According to DFT-r2SCAN, NpLa$_{2}$O$_{6}$ [No. 12] has a formation energy of -3.5 eV atom⁻¹.
According to DFT-r2SCAN, La2PdZn [P21/m] has a formation energy of -0.6 eV atom⁻¹.
According to r2SCAN+U, SnPtFeO$_{6}$ [No. 102] has a formation energy of -1.3 eV atom⁻¹.
At the DFT-r2SCAN level, Sc2MoAg [P4/mmm] shows a formation energy of 0.0 eV atom⁻¹.
At the DFT-r2SCAN level, Ag$_{2}$PdCl$_{4}$ (silver tetrachloropalladate) [No. 64] shows a formation energy of -0.7 eV atom⁻¹.
At the DFT-r2SCAN level, PdIr$_{2}$Mg$_{3}$La$_{3}$ [No. 189] shows a formation energy of -0.7 eV atom⁻¹.
According to r2SCAN+rVV10, La$_{3}$NBr$_{6}$ [No. 61] has a formation energy of -2.3 eV atom⁻¹.
According to r2SCAN+rVV10, C$_{8}$H$_{12}$N$_{2}$O$_{4}$S$_{2}$Zn [No. 4] has a formation energy of -0.4 eV atom⁻¹.
According to r2SCAN+rVV10, Cs$_{2}$P$_{3}$Se$_{6}$ [No. 14] has a formation energy of -0.6 eV atom⁻¹.
According to DFT-r2SCAN, ZrBeSr$_{2}$S$_{5}$ [No. 36] has a formation energy of -1.9 eV atom⁻¹.
According to DFT-r2SCAN, BaPd2GaSn [P4/nmm] has a formation energy of -0.7 eV atom⁻¹.
According to r2SCAN+rVV10, K4Tb3YS8 [R-3m] has a formation energy of -2.2 eV atom⁻¹.
According to DFT-r2SCAN, Sn$_{4}$Pd$_{3}$MgBa$_{2}$ [No. 115] has a formation energy of -0.7 eV atom⁻¹.
At the r2SCAN+rVV10 level, Sn$_{3}$PbS$_{6}$ [No. 11] shows a formation energy of -0.5 eV atom⁻¹.
At the r2SCAN+U level, VCe$_{3}$O$_{6}$ [No. 148] shows a formation energy of -3.5 eV atom⁻¹.
At the DFT-r2SCAN level, InRhBa [No. 198] shows a formation energy of -0.5 eV atom⁻¹.